According to r²SCAN, ErPtSi (301) (Pnma, No. 62) has a work function of 3.84 eV.